DFT results

Q: What does transition-state theory on rev-vdW-DF2//r2SCAN+rVV10 give for tetrakis(dimethylamido)hafnium adsorbed on a full inhibitor layer of p-toluidine (bound by toluidine → C7H8N* + ½ H2; 2.0 per nm²), less one molecule per cell, on W(110) (clean surface) (at a gas pressure of 10 Pa, in a 1.48 nm² simulation cell) (remark: not checked against measurements; with estimated vibrations)?
A: The log10 of the equilibrium fractional coverage by the intact molecule, ignoring reactions (250 °C) is -11.8.

Q: What does PBE0-D3(BJ)//ωB97X-D3(BJ) give for the formation of the RuI⁺/O⁻ ion pair in electron collisions with free RuOI molecules (remark: not checked against measurements; a ground state's spin is unsure)?
A: The thermochemical threshold energy at 0 K is 11.02 eV.

Q: What does binary-encounter-Bethe (BEB) theory on Hartree-Fock orbitals with an ωB97M-V threshold give for gaseous GeH(vinyl) (name: hydrido(vinyl)germanium) (remark: not checked against measurements)?
A: The total electron-impact ionization cross section at 70 eV is 9.20 Å², the total electron-impact ionization cross section at 100 eV is 8.60 Å², the total electron-impact ionization cross section at 200 eV is 6.45 Å², the total electron-impact ionization cross section at 500 eV is 3.63 Å² and the total electron-impact ionization cross section at 1000 eV is 2.16 Å².

Task: estimate the RPBE//r2SCAN+rVV10 result for the etch step (*N)3Si(NH2) + HF(g) → (*N)2SiF(NH2) + *NH (HF breaking the Si-N back bond, with a neighbouring group of the surface as the proton's relay) on β-Si₃N₄(10-10) surface with 4.5 NH₂ groups and 4.5 NH groups per nm² (lateral cell size: 1.32 nm²) (remark: not checked against measurements).
Answer: adsorption energy before reaction (negative if bound) -0.51 eV, reaction energy (from the separated reactants to the product) -0.07 eV and reaction energy (from the separated reactants to the product, at the best site found) -0.45 eV

Q: What does r2SCAN give for an O atom (bonded to 2 In and 1 Zn; 3.17 Å from the defect) at an O vacancy (charge +2; the missing O was bonded to 2 In and 2 Zn; nearest metals Zn at 2.2 Å, In at 2.3 Å, In at 2.4 Å, Zn at 2.5 Å and Zn at 3.4 Å) in amorphous InGaZnO4 (remark: not checked against measurements; a learned potential made the glass; without the cell's charged background, about 0.2 eV higher per unit of positive charge; with the core hole its sign may differ)?
A: The initial-state O 1s binding-energy shift (relative to its element's mean in the defect-free film) is -0.25 eV and the initial-state O 1s binding-energy shift (relative to the same atom without the defect) is 0.26 eV.

Task: estimate the r2SCAN-D4//ωB97X-D3(BJ) result for the gas-phase dissociative electron attachment e⁻ + TMCTS → C3H13O4Si4⁻ (SMILES C[SiH]1O[SiH]O[SiH](C)O[SiH](C)O1) + CH3 (parent molecule: 2,4,6,8-tetramethylcyclotetrasiloxane) (remark: not checked against measurements).
Answer: thermochemical threshold energy at 0 K 2.32 eV

Q: What does rev-vdW-DF2//r2SCAN+rVV10 give for HexSH adsorbed on Si(100)-(2×1), with one H on each dimer atom (molecular adsorbate, areal density 0.85 nm⁻²) (remark: not checked against measurements)?
A: The adsorption energy (negative if bound) is -0.44 eV.

Task: estimate the DD-r2SCAN result for P_O in alpha-Al₂O₃ in R-3c (spin state with total moment 0 μB for defect charge +7 and 1 μB for defect charge +6) (remark: it has rearranged away from the named sites; one charge is never the lowest (negative U); the same atoms are lower as another defect; an unsure charge correction; such values missed their lab check).
Answer: relaxation energy (charge +7, from the geometry of charge +6) 1.93 eV, Huang Rhys factor (charge +7, from the geometry of charge +6) 34, effective phonon energy (charge +7, along the +7/+6 configuration coordinate) 50 meV, relaxation energy (charge +6, from the geometry of charge +7) 1.73 eV, Huang Rhys factor (charge +6, from the geometry of charge +7) 32 and effective phonon energy (charge +6, along the +7/+6 configuration coordinate) 46 meV

Q: What does ωB97M-V//ωB97X-D3(BJ) give for the gas-phase dissociative ionization e⁻ + SiH(NH2)2 → SiH(NH2)⁺ + NH2 + 2 e⁻ (remark: not checked against measurements)?
A: The thermochemical threshold energy at 0 K is 11.14 eV.

Task: estimate the RPBE ΔSCF on r2SCAN+rVV10 geometries result for a Mg atom (in C5H5Mg; bonded to 5 C, and to 3 Rh of the surface) of reacted MgCp2 (split into C5H5Mg (on Rh) and C5H5 (on Rh)) on bare Rh(111) (coverage 1.01 per nm²) (remark: its lab check passed, but had no case like this; its calibration, in a metal, may not carry over; other products may be lower).
Answer: core-level Mg 2p3/2 binding energy (from the Fermi level, calibrated to one measured line) 49.50 eV

Q: What does r2SCAN+rVV10 give for the reaction RuO3(OH)* + H2 → (RuO3(OH)·H2)* (with its H-H bond parted) on AlN(0001), with NH2 on three in four of the top Al atoms and NH3 on the rest, carrying the product of N-H* + RuO4 → N-RuO3(OH)* (1.00 nm² periodic slab model) (remark: the polar slab has an unscreened field; the reference surface relaxed to a lower form; the surface rearranged as it relaxed)?
A: The H-O distance at the transition state (a bond that the reaction forms, shorter of two) is 1.54 Å, the H-O distance at the transition state (a bond that the reaction forms, longer of two) is 1.55 Å, the H-H distance at the transition state (a bond that the reaction breaks) is 0.85 Å, the lower bound on the transition state's imaginary frequency is 865 cm-1 and the zero-point correction to the transition-state energy (relative to the separated reactants) is 0.10 eV.

Task: estimate the PBEsol on rescaled r2SCAN geometries result for Fᵢ in TiSi₂ in Fddd (other low-energy F position, neighbors Si ×2 and Ti ×1, 1.14 Å to the nearest regular Si lattice site, off-site host Si) (remark: not checked against measurements).
Answer: relative energy (above r2SCAN's most stable site, which has F next to 1 Si and 2 Ti, host Si displaced off the lattice sites; without zero-point energy) -0.04 eV

Task: estimate the HSE06 on r2SCAN geometries result for GaAs (F-43m) with Te on 6.25% of the As sites (1.4×10²¹ cm⁻³) (periodic array of neutral dopants, at the undoped r2SCAN lattice, no spin-orbit coupling) (remark: this method missed its lab check; the sampled k-points may miss some valleys).
Answer: rise of the absorption edge (undoped host with as many electrons in jellium) 0.875 eV, optical effective mass (undoped host with as many electrons in jellium) 0.233 m_e and unscreened plasma energy (undoped host with as many electrons in jellium) 2.85 eV

Task: estimate the HSE06 on r2SCAN geometries result for an O atom (bonded to 4 Zn; 3.58 Å from the defect) at interstitial H (charge +1; as a hydroxyl; nearest metals Zn at 2.5 Å, Zn at 2.5 Å, Zn at 2.5 Å, Zn at 2.6 Å and Zn at 2.7 Å) in amorphous InZnO_x (In/Zn = 1/3) (remark: such values missed their lab check; a learned potential made the glass).
Answer: quadrupole coupling C_Q of ¹⁷O 2.74 MHz

Q: What does LAK on r2SCAN geometries give for an O atom (bonded to 3 In and 1 Zn; 2.67 Å from the defect) at an O vacancy (charge +2; the missing O was bonded to 1 In and 2 Zn; nearest metals Zn at 2.2 Å, Zn at 2.3 Å, In at 2.4 Å, Zn at 3.1 Å and In at 3.1 Å) in amorphous phase of In-Ga-Zn-O with 2:1:3 cation stoichiometry (remark: such values missed their lab check; a learned potential made the glass)?
A: The quadrupole coupling C_Q of ¹⁷O is 4.39 MHz.

Q: What does rev-vdW-DF2 give for the Al-terminated Al₃Ti(110) slab with Ge substituted at one Al site 4.0 Å below the surface?
A: The height of Ge above the clean surface's top atoms is -3.97 Å, the displacement of Ge from the lattice site is 0.00 Å, the distance from Ge to the nearest Ti is 2.62 Å, the distance from Ge to the nearest Al is 2.89 Å, the Bader charge of Ge is -1.15 e and the largest displacement of a host atom is 0.09 Å.

Q: What does r2SCAN on r2SCAN+rVV10 geometries give for the reaction Si-H + HF → Si-F + H2 of one molecule with one Si-H bond in hydrogenated amorphous silicon, with 10% H (modelled as H12Si108) (at one 1.5 Å bond picked as typical, with the attacked Si bonded to H at 1.50, Si at 2.30, Si at 2.30 and Si at 2.36 Å, and the leaving H to 1 Si) (remark: barely checked against measurements; a learned potential made the glass; probably about 0.2 eV too low, to judge by coupled cluster on molecules)?
A: The activation barrier (from the molecule's lowest state beside the bond) is 1.61 eV.

Q: What does HSE06 on r2SCAN geometries give for a Zn atom (bonded to 4 O at 1.96 to 2.05 Å) in amorphous phase of In-Ga-Zn-O with 5:1:3 cation stoichiometry (melt-quench model no. 4, without defects) (remark: such values missed their lab check; a learned potential made the glass)?
A: The quadrupole coupling C_Q of ⁶⁷Zn is -7.6 MHz.

Q: What does RPBE on rescaled rev-vdW-DF2 geometries give for the Si-terminated ZrSi₂(021) slab with Cu substituted at one Si site 0.4 Å below the surface (axes c < a < b, Cu relaxes off the site) (remark: the same calculation in rev-vdW-DF2 missed its lab check on pure metals)?
A: The substitution energy (Cu taken from solid Cu, Si returned to solid Si) is -0.02 eV and the segregation energy (from the like site 5.3 Å deep, negative if this site is favored) is -0.96 eV.

Task: estimate the r2SCAN ΔSCF on r2SCAN+rVV10 geometries result for a C atom (in a molecule with no bond to the surface; bonded to H, 2 C and Hf; one of 5 alike) of intact adsorbed HfCp(NMe2)3 on a-SiO₂ with CH₃ bonded to surface Si at 4.1 groups/nm² (areal coverage of 0.69 per square nanometer) (remark: not checked against measurements; one small patch, and a learned potential made the glass).
Answer: core-level C 1s binding-energy shift (relative to C bonded to H, 2 C and Hf in gaseous HfCp(NMe2)3) -0.78 eV, initial-state part of the C 1s shift (relative to C bonded to H, 2 C and Hf in gaseous HfCp(NMe2)3) -0.17 eV and final-state (screening) part of the C 1s shift (relative to C bonded to H, 2 C and Hf in gaseous HfCp(NMe2)3) -0.61 eV

Task: estimate the PBE0-D3(BJ) result for the gas-phase reaction Hf(NMe2)4 + H2O → Hf(NMe2)3(OH) + HNMe2.
Answer: magnitude of the transition state's imaginary frequency 294 cm-1, O-H distance in the transition state (breaking bond) 1.081 Å, Hf-N distance in the transition state (breaking bond) 2.202 Å, N-H distance in the transition state (forming bond) 1.482 Å and Hf-O distance in the transition state (forming bond) 2.356 Å

Q: What does rev-vdW-DF2 give for a bilayer of α-In2Se3-type Ga2S3 (fourfold side down) sliding from AbBcA BcCaB to AbBcA CaAbC stacking (sites lettered from the bottom, anions in capitals) (remark: not checked against measurements; sensitive to the choice of valence shells)?
A: The interlayer binding energy (in AbBcA BcCaB stacking) is 16.73 meV/Å² and the peak interlayer shear stress (out of AbBcA BcCaB stacking) is 356 MPa.

Q: What does optB88-vdW//rev-vdW-DF2 give for CCCCO(ads) on Mo(110) (remark: the same calculation in rev-vdW-DF2 missed its lab check)?
A: The formation energy (against CH4(g), H2O(g) and H2(g)) is 4.53 eV.

Q: What does RPBE ΔSCF on r2SCAN+rVV10 geometries give for an F atom (in FN; bonded to N) of reacted NF3 (split into FN (on Cu) and 2 × F (on Cu)) on bare Cu(111) slab (areal coverage of 1.14 per square nanometer) (remark: its lab check passed, but had no case like this; other products may be lower)?
A: The core-level F 1s binding energy (from the Fermi level, calibrated to one measured line) is 684.26 eV.

Task: estimate the PBE0-D3(BJ)/SMD//B3LYP-D4 result for the aqueous cleavage of the Si-O bond of Si(C2H5)(OH)2-OSiH3 (a cluster model of a low-k film or a silane's monolayer) by HF with H3O⁺ (3 further explicit waters, etchant at 1 mol/L, its parts already together, associative path) (remark: this method missed its lab check).
Answer: Gibbs energy of the reactant complex relative to the separated reactants (25 °C) 9.4 kJ/mol, Gibbs energy of the first transition state relative to the separated reactants (Si-F forms and 3 H transfers, 25 °C) 66.7 kJ/mol, Gibbs energy of the first intermediate relative to the separated reactants (adduct, 25 °C) 34.0 kJ/mol, Gibbs energy of the second transition state relative to the separated reactants (H transfer, 25 °C) 57.3 kJ/mol, Gibbs energy of the second intermediate relative to the separated reactants (adduct, 25 °C) 50.3 kJ/mol and Gibbs energy of the third transition state relative to the separated reactants (Si-O breaks and H transfer, 25 °C) 55.9 kJ/mol

Task: estimate the RPBE//r2SCAN+rVV10 result for a neutral As atom on Si's site in hydrogen-covered silicon (001)-2×1 surface with its in-plane lattice parameter changed by −1.5% (2.29 nm² simulation cell) (remark: r2SCAN+rVV10 missed its lab check).
Answer: segregation energy from the ninth atomic layer to the sixth atomic layer (negative if favourable) 0.01 eV and segregation energy from the ninth atomic layer to the top atomic layer, with that site's H gone to the gas as ½ H2 (negative if favourable) -0.97 eV

Q: What does HSE06 give for Fe_Zr in monoclinic ZrO₂ (charge 0, spin 2, about C1 symmetry, nucleus: O with 1 Fe at 1.82 Å and 2 Zr at 2.15 to 2.20 Å, 1.82 Å from the atom with the most spin) (remark: the ground state is unsure)?
A: The principal ¹⁷O hyperfine value (smallest in size) is 2.22 MHz, the principal ¹⁷O hyperfine value (middle in size) is -8.21 MHz, the principal ¹⁷O hyperfine value (largest in size) is -12.8 MHz and the core-polarization part of the isotropic ¹⁷O hyperfine coupling is 1.99 MHz.

Q: What does r2SCAN-D4/SMD//B3LYP-D4 with no outer waters give for [Mn(H₂O)₆]²⁺ + F⁻ = [MnF(H₂O)₅]⁺ + H₂O in aqueous solution (remark: the same calculation in ωB97M-V/SMD missed its lab check; the method's mean absolute error on like measurements is 8.8 log units)?
A: The log10 of the binding constant at 25 °C is 15.5.

Q: What does CCSD(T)//ωB97X-D3(BJ) give for PtCl₂(CO) + SiH₂Cl₂ → Pt(SiH₂Cl)Cl₃(CO) (gas phase, oxidative addition) (remark: the same calculation in ωB97M-V missed its lab check on activation energies; part of the path wasn't followed, so the barrier may be higher; its basis overbinds saddles with such heavy atoms, so the barrier is probably too low)?
A: The transition-state enthalpy at 298 K (relative to the separated reactants, singlet path) is -22.7 kJ/mol.

Q: What does harmonic transition-state theory on rev-vdW-DF2 give for the reaction of adsorbed HCl with adsorbed O to give adsorbed OH and adsorbed Cl on the Si-terminated (112) surface of tetragonal MoSi₂ (remark: this method missed its lab check on barriers; the surface itself rearranges)?
A: The log10 of the forward rate constant in s⁻¹ (200 °C, per site at unit coverages) is 12.3, the log10 of the forward rate constant in s⁻¹ (300 °C, per site at unit coverages) is 12.2, the log10 of the forward rate constant in s⁻¹ (400 °C, per site at unit coverages) is 12.0 and the log10 of the backward rate constant in s⁻¹ (300 °C, per site at unit coverages) is -1.2.

Q: What does ωB97M-V//ωB97X-D3(BJ) give for the gas-phase DEA pathway of HfCl(NH₂)₃ with HfCl(NH₂)₂⁻ as the ionic fragment and NH₂ as the neutral fragment (remark: not checked against measurements)?
A: The thermochemical threshold energy at 0 K is 4.11 eV.

Q: What does optB88-vdW//rev-vdW-DF2 give for the reaction cyclo[C(CH3)(SiH2)CHCHCHCH]* → (MeCp)* + SiH2* on Sc/Si-terminated ScSi(010) (axes c < a < b) (remark: the same calculation in rev-vdW-DF2 missed its lab check; the program warned about an electronic state)?
A: The activation barrier from the adsorbed reactant is 0.39 eV.